DFT results

Crystal, Symmetry, Method, Result
hexagonal Na5Pu3O12, No. 189, r²SCAN+U, Pu magnetic moment 1.65 Bohr magnetons
Cs2AgRhBr6, Fm-3m, r²SCAN+rVV10, electron density-of-states effective mass 0.72 mₑ; N_c at 300 K 1.5e+19 cm^-3; energy separation between the two lowest conduction bands 1.90 eV; m_h* 3.6 mₑ; density-of-states mass m_d* for holes 13 mₑ; effective density of states for holes at T = 300 K 1.2e+21 cm^-3